Simulation summary

Ca2PtAuP2 in Amm2
functional: r2SCAN-L
volume: 20 Å³ per atom

Zr3Sc3Ru2Pd4 in I4/mmm, +1.6% biaxial strain in the (110) plane
functional: r2SCAN meta-GGA
strain normal to the (110) plane: -1.357 %

KAuO2 in C2/m
functional: GGA-PBEsol
remark: without LO-TO splitting
top optical phonon: 585 cm⁻¹

Li2ScGaTe4 in I-4
functional: DFT-LDA
hole mass (harmonic mean over directions): 0.905 m_e

Cs2SrMg2S4 in C2/m, +1.6% biaxial strain in the (001) plane
functional: MACE-MPA-0+D3(BJ) (machine-learned potential)
lowest optical phonon at the zone centre (negative if imaginary): 38.94 cm⁻¹

Sr2InSi in Amm2
functional: r2SCAN meta-GGA
resistivity at 300 K: 57 μΩ cm

Pt2GeO6 in C2/m
functional: DFT-LDA
remark: doubtful: it includes the strain energy of another functional's geometry
energy of formation: -1.2 eV per atom

InGa2AlO6 in R-3, at 2.5 GPa
functional: GGA-PBEsol
volume: 10 Å³ per atom

HgCd3STe3 in R3m
functional: r2SCAN meta-GGA
remark: doubtful: the gap is so narrow that the bands may be inverted
mean electron mass: 0.04 electron masses

TiRh2 in Cmmm
functional: HSE06 hybrid DFT
remark: without LO-TO splitting
top optical phonon: 291 cm⁻¹

AlScIn2N4 in P2/m
functional: GGA-PBEsol
hole mass (harmonic mean over directions): 0.449 m_e
shear modulus (Hill average): 117.7 GPa
Young's modulus (Hill average): 295.9 GPa
Poisson's ratio (Hill average): 0.257
longitudinal speed of sound in a polycrystal: 7.372 km/s

RuNi2Cu in P-6m2
functional: GGA-PBEsol
energy of formation: 0.1 eV per atom